First-principles data

| Formula | Symmetry | Method | Voigt–Reuss–Hill shear modulus [GPa] | VRH Young's modulus [GPa] | Elastic stiffness c11 [GPa] | Elastic stiffness c12 [GPa] | Elastic stiffness c13 [GPa] | Elastic stiffness c33 [GPa] |
|---|---|---|---|---|---|---|---|---|
| Ge₃Si₆C | No. 160 | PET-OMAD-S (machine-learned potential) | 48.73 | 123.8 | 151.7 | 57.41 | 50.08 | 194.8 |
| Ba2SrGaO | P4/mmm | MACE-MPA-0 (machine-learned potential) | 20.28 | 50.32 | 55.55 | 15.15 | 22.24 | 63.07 |